Simulation summary

An O atom (neighbours Zn at 2.06 Å (which has 5 O), In at 2.10 Å (5 O), In at 2.14 Å (6 O), In at 2.30 Å (7 O)) in melt-quenched amorphous InGaZnO4 (quench rate 270 K/ps) (melt-quench model no. 4, without defects, 1 eV smearing, energy calibration from the experimental ZnO peak position) was studied in r2SCAN with half a core hole (remark: not checked against measurements; a learned potential made the glass), where its O K-edge absorption cross section at the 1st of 3 peaks equals 1.05 Mb, its O K-edge XAS peak cross-section (peak 2 of 3) equals 0.87 Mb and its O K-edge XANES peak cross-section (peak 3 of 3) equals 0.94 Mb.